Computed values

HISS predicts that a single Cl-for-O substitution in an amorphous oxide with cation composition In:Ga:Zn = 2:3:1 (O site, originally CN = 3 with r(O–Ga) = 1.84, 1.87 Å and r(O–In) = 2.07 Å, E_C − E_F = 0, w.r.t. ½Cl2 and ½O2) (remark: a learned potential made the glass; not checked against measurements; one site in one model) has a formation energy (charge +1) of 2.67 eV. DFT (r2SCAN) gives Cl_O-Vac_O in theta-alumina (at the lowest point of the migration energy curve) (remark: not checked against measurements) a relaxation volume (charge +3, Fermi level at the valence band top) of 11.3 Å³ and a relaxation volume (charge +3, Fermi level at the conduction band bottom) of 32.9 Å³. hybrid DFT (HSE06) predicts that an N vacancy near the interface of pseudomorphic Al0.25Ga0.75N on GaN(0001) (4.1 Å into the Al0.25Ga0.75N from interface 2, the N face, (000-1), of GaN against Al0.25Ga0.75N, at a site bonded to 1 Al + 3 Ga) (remark: one site in one model) has a net spin moment (charge state +3) of 0.00 μB and a shortest distance across the vacancy, Ga-Ga (charge state +3) of 3.92 Å. rev-vdW-DF2 predicts that the band of the rock of CH3 bonded to Si (mixed with the antisymmetric Si-C stretch of CH3 bonded to Si; motion of the slab's own bonds; the 3rd highest in wavenumber of 3 such; 10 modes per cell) on amorphous SiO2 with 2.1 OSiMe3 and 2.1 OH per nm² (1.5 nm² cell) (remark: such values missed their lab check in r2SCAN+rVV10; one small patch, and a learned potential made the glass; less sure, as it couples to atoms that were held) has a harmonic wavenumber (intensity-weighted mean) of 676 cm-1. transition-state theory on rev-vdW-DF2//r²SCAN+rVV10 predicts that the reaction Hf(NMe2)4 → Hf(NMe2)3* + NMe2* (Hf(NMe2)4 = tetrakis(dimethylamido)hafnium) at a full inhibitor layer of iodoethane (bound by EtI → C2H5* + I*; 2.7 per nm²), less one molecule per cell, on Cu (111), bare (cell footprint 1.48 nm², gas pressure set to 10 Pa) (remark: not checked against measurements; the inhibitors move aside, over an unknown barrier; the product can fall back, so it assumes a further step that takes 1 s; with estimated vibrations) has a log10 of the net rate per site in s⁻¹, ignoring competing reactions (150 °C) of -24.1, a log10 of the net rate per site in s⁻¹, ignoring competing reactions (250 °C) of -23.1 and a log10 of the net rate per site in s⁻¹, ignoring competing reactions (350 °C) of -22.3. DFT (LDA) predicts that a stack of MoS2, WS2 and WS2 (bottom to top) in AbA BaB CbC stacking (stacking order: bottom → top, anions: uppercase, in-plane lattices: strained to match) (remark: not checked against measurements) has a valence band maximum relative to the vacuum above of -5.316 eV and a conduction band minimum relative to the vacuum above of -4.299 eV. DFT (r2SCAN) gives oxygen interstitial defect in a-Ga-Zn-O, Ga/Zn = 5/1 (at a site where it rests at charge 0 as a peroxide ion, with O bonded to Ga at 1.90 Å, and O bonded to Ga at 1.92 Å, Ga at 2.01 Å, Fermi level at the conduction band minimum, against ½O2) (remark: a learned potential made the glass; not checked against measurements, and a related check on crystals missed; a single hole may be bound too weakly; one site in one model) a formation energy (charge -1) of -0.24 eV. RPBE//rev-vdW-DF2 gives the elementary step HBr* + O* → OH* + Br* on Mo5Si3(110) with Si termination an activation barrier from the separately adsorbed reactants of 0.09 eV. r²SCAN+rVV10 predicts that polar orthorhombic (Pca21) Hf0.5Zr0.5O2 with Mg on 3.12% of the cation sites and compensating vacancies on 1.56% of the O sites ((111) film, -3% biaxial strain, Zr16Hf15MgO63 SQS cell, homogeneous polarization switching via Pbcm with O crossing the cation planes) has a mean travel of the anions relative to the cations of 0.683 Å and an effective charge of an anion over its travel of -1.99 e. LC-ωPBE-D3(BJ)/SMD//B3LYP-D4 gives the cleavage of the Si–N bond of the silicon nitride cluster model Si(NH2)2F-NHSiH3 by HF in aqueous solution (extra explicit waters: 4, etchant: 1 M, mechanism: associative) (remark: this method missed its lab check) a Gibbs energy of the reactant complex relative to the separated reactants (25 °C) of 13.5 kJ/mol, a Gibbs energy of the first transition state relative to the separated reactants (Si-F forms, 25 °C) of 20.4 kJ/mol, a Gibbs energy of the first intermediate relative to the separated reactants (adduct, 25 °C) of -42.9 kJ/mol, a Gibbs energy of the second transition state relative to the separated reactants (Si-O forms, 25 °C) of 14.1 kJ/mol, a Gibbs energy of the second intermediate relative to the separated reactants (adduct, 25 °C) of 6.2 kJ/mol and a Gibbs energy of the third transition state relative to the separated reactants (2 H transfers, 25 °C) of 4.7 kJ/mol. CCSD(T)//ωB97X-D3(BJ) gives gaseous Co(SiCl3) (name: (trichlorosilyl)cobalt) (remark: not checked against measurements; a ground state's spin is unsure) an adiabatic ionization energy (the cation is rearranged) of 7.95 eV, an adiabatic electron affinity of 1.59 eV and an anion vertical detachment energy of 1.85 eV. harmonic transition-state theory on rev-vdW-DF2 predicts that the reaction Al(N(CH3)2)* + H* → Al* + HN(CH3)2* on Al-terminated γ-TiAl(110) (remark: this method missed its lab check on barriers) has a log10 of the forward rate constant in s⁻¹ (200 °C, per site at unit coverages) of -3.2, a log10 of the forward rate constant in s⁻¹ (300 °C, per site at unit coverages) of -0.2, a log10 of the forward rate constant in s⁻¹ (400 °C, per site at unit coverages) of 1.9 and a log10 of the backward rate constant in s⁻¹ (300 °C, per site at unit coverages) of 7.4. CCSD(T)//ωB97X-D3(BJ) gives the gas-phase dissociative electron attachment e⁻ + PMe2(NCO) → PMe(NCO) + CH3⁻ (remark: not checked against measurements) a thermochemical threshold energy at 0 K of 2.99 eV. DFT (LDA) predicts that Pca2₁ Hf0.5Zr0.5O2 with 12.5% Al on cation sites and 6.25% F on anion sites (no applied stress, one quasirandom Hf14Zr14Al4O60F4 supercell, single-domain homogeneous reversal, Pbcm-mediated, O crossing from one side of the cation planes to the other) (remark: not checked against measurements; a more distorted form of the stress-free polar phase is lower) has a switching barrier of 146.0 meV per formula unit, an energy of the reversed state relative to the start, with the dopants left in place of 15.6 meV per formula unit and a spontaneous polarization (half the charge switched along c) of 77.8 μC/cm². LAK ΔSCF on r²SCAN geometries gives a Zn atom (neighbours O at 1.91, 1.96, 2.00 and 2.08 Å; nearest metal Zn at 2.89 Å; 2.42 Å from the defect) at an O vacancy (charge +2; the missing O was bonded to 1 In, 1 Ga and 2 Zn; nearest metals In at 2.4 Å, Zn at 2.4 Å, Ga at 2.6 Å, Zn at 3.0 Å and Zn at 3.2 Å) in InGaZnO4 (amorphous, quench rate = 270 K/ps) (remark: not checked against measurements; a learned potential made the glass; without the cell's charged background, about 0.2 eV higher per unit of positive charge) a core-level Zn 2p binding-energy shift (relative to its element's mean in the defect-free film) of 0.29 eV. collision-limit rate theory on ωB97M-V//ωB97X-D3(BJ) gives the gas-phase ligand-exchange reaction MoI4 + AlCl3 → MoClI3 + AlCl2I (remark: not checked against measurements; no saddle was found, and the real rate may be far lower) a log10 of an upper bound on the rate constant in cm³ molecule⁻¹ s⁻¹ (100 °C, high-pressure limit) of -10.8, a log10 of an upper bound on the rate constant in cm³ molecule⁻¹ s⁻¹ (200 °C, high-pressure limit) of -10.3, a log10 of an upper bound on the rate constant in cm³ molecule⁻¹ s⁻¹ (300 °C, high-pressure limit) of -10.0 and a log10 of an upper bound on the rate constant in cm³ molecule⁻¹ s⁻¹ (400 °C, high-pressure limit) of -9.8. ωB97M-V//ωB97X-D3(BJ) predicts that the gas-phase dissociation RhCp(C4H6)⁺ → Rh(C4H6) + Cp⁺ (ligand: butadiene) (remark: not checked against measurements) has a dissociation energy at 0 K of 5.80 eV. ωB97M-V//ωB97X-D3(BJ) gives the gas-phase dissociative electron attachment e⁻ + SbOCl → SbCl⁻ + O (remark: not checked against measurements) a thermochemical threshold energy at 0 K of 2.78 eV. ωB97M-V//ωB97X-D3(BJ) gives MnOF2⁺ → O⁺ + MnF2 in the gas phase (remark: not checked against measurements; the double hybrid and the other functionals disagree; spin-contaminated) a dissociation energy at 0 K of 4.69 eV. DFT (r2SCAN) predicts that an O atom (bonded to 2 In and 2 Ga; 3.77 Å from the defect) at interstitial H (charge +1; as a hydroxyl; nearest metals Ga at 2.5 Å, Ga at 2.6 Å, Ga at 2.6 Å, In at 2.8 Å and In at 2.9 Å) in amorphous In-Ga mixed oxide with a molar In-to-Ga ratio of 2:1 (remark: not checked against measurements; a learned potential made the glass; without the cell's charged background, about 0.2 eV higher per unit of positive charge; with the core hole its sign may differ) has an initial-state O 1s binding-energy shift (relative to its element's mean in the defect-free film) of 0.47 eV and an initial-state O 1s binding-energy shift (relative to the same atom without the defect) of -0.20 eV. optB88-vdW//r²SCAN+rVV10 predicts that bis(ethylbenzene)molybdenum adsorbed on a full inhibitor layer of aniline (bound by aniline → C6H6N* + ½ H2; 2.0 per nm²) on bare W(110) (1.48 nm² cell) (remark: not checked against measurements; a structure isn't fully relaxed) has a molecular adsorption energy (negative if bound) of -1.30 eV. DFT (LDA) gives Dy-doped monoclinic ZrO2 (P21/c) with Dy on 6.25% of cation sites and charge-compensating vacancies on 1.56% of O sites (cell and ions relaxed to zero stress, single Zr30Dy2O63 SQS cell) (remark: not checked against measurements) a mean optical permittivity of 5.19. DFT (LDA) gives In+Nb co-substituted HfO2 with the tetragonal P42/nmc structure (cation-site fractions: 12.5% In, 12.5% Nb) (cell and ions relaxed to zero stress, single Hf24In4Nb4O64 SQS cell) (remark: the same calculation in r2SCAN+rVV10 missed its lab check; the tetragonal cell is distorted, and is tetragonal only on average) a mean static permittivity (at fixed strain) of 46.0, a lowest principal static permittivity (at fixed strain) of 19.5, a middle principal static permittivity (at fixed strain) of 49.1 and a highest principal static permittivity (at fixed strain) of 69.5. rev-vdW-DF2//r²SCAN+rVV10 gives H2O adsorbed on a full inhibitor layer of aniline (bound by aniline → C6H6N* + ½ H2; 2.6 per nm²) on Mo (110), bare (1.54 nm² supercell) (remark: r2SCAN+rVV10 missed its lab check on layers' densities and losses) a molecular adsorption energy (negative if bound) of -0.25 eV. transition-state theory with Eckart tunneling on PW6B95-D3(BJ)//ωB97X-D3(BJ) predicts that the gas-phase ligand-exchange reaction Rh(CH2CHCH2)3 + BCl3 → Rh(CH2CHCH2)2Cl + BCl2CH2CHCH2 (remark: not checked against measurements; overstated, as the saddle lies below the reactants) has a log10 of the rate constant in cm³ molecule⁻¹ s⁻¹ (100 °C, high-pressure limit) of -14.7, a log10 of the rate constant in cm³ molecule⁻¹ s⁻¹ (200 °C, high-pressure limit) of -15.0, a log10 of the rate constant in cm³ molecule⁻¹ s⁻¹ (300 °C, high-pressure limit) of -15.1 and a log10 of the rate constant in cm³ molecule⁻¹ s⁻¹ (400 °C, high-pressure limit) of -15.1. ωB97M-V//ωB97X-D3(BJ) gives gaseous W(CO)2 (name: dicarbonyltungsten) (remark: the singlet is spin-contaminated, so the true gap is probably about twice this) an electronic energy of the singlet relative to the triplet of 0.26 eV. r²SCAN+rVV10//rev-vdW-DF2 gives CH3O on Si-terminated NbSi2(10-12) (remark: the same calculation in rev-vdW-DF2 missed its lab check) a formation energy (against CH4(g), H2O(g) and H2(g)) of -0.29 eV. DFT (r2SCAN) predicts that wurtzite Ga0.75Sc0.25N with Al on 16.7% of the cation sites (stress-free, one quasi-random Ga28Sc12Al8N48 cell) (remark: the same calculation in r2SCAN+rVV10 missed its lab check) has an optical permittivity perpendicular to c of 5.45 and an optical permittivity along c of 5.61. PBE0-D3(BJ)//ωB97X-D3(BJ) predicts that the gas-phase ligand exchange Ni(EtCp)2 + AlH3 → NiH(EtCp) + AlH2(EtCp) (remark: not checked against measurements) has a transition-state enthalpy at 298 K (relative to the separated reactants, triplet path, step 1 of 2) of -17.8 kJ/mol. r²SCAN+rVV10 predicts that Fe on B's site in h-BN (space group P63/mmc) has a unpaired electrons (charge 0) of 5, a unpaired electrons (charge -1) of 4, a unpaired electrons (charge -2) of 3, a local moment on the Fe atom (charge 0, in its PAW sphere) of 3.78 μB, a local moment on the Fe atom (charge -1, in its PAW sphere) of 3.27 μB and a local moment on the Fe atom (charge -2, in its PAW sphere) of 2.76 μB. RPBE + transition-state theory with r²SCAN vibrations gives HfSi2 (space group Cmcm) (0.2 at.% excess Si) (remark: the same calculation in r2SCAN missed its lab check on diffusion in compounds; a lower path may exist) a Arrhenius activation energy at 300 °C of the net-transport (not tracer) diffusivity of whole formula units (along a) of 3.34 eV, a log10 of the net-transport (not tracer) diffusivity of whole formula units in cm²/s at 100 °C (along a) of -46.4, a log10 of the net-transport (not tracer) diffusivity of whole formula units in cm²/s at 300 °C (along a) of -30.6 and a log10 of the net-transport (not tracer) diffusivity of whole formula units in cm²/s at 400 °C (along a) of -26.2. PBEsol + Boltzmann transport with a constant mean free path predicts that Li7Ge2 (space group Cmmm) (relaxed using the r2SCAN functional, c the shortest axis and b the longest) (remark: the same calculation in r2SCAN missed its lab check; so anisotropic that a polycrystal's value can lie far from the mean) has an apparent carrier density from the size of the mean Hall coefficient at 295 K of 1.36 ×10²² cm⁻³ and a Hall mobility at 295 K per nm of mean free path of 0.968 cm²/(V s).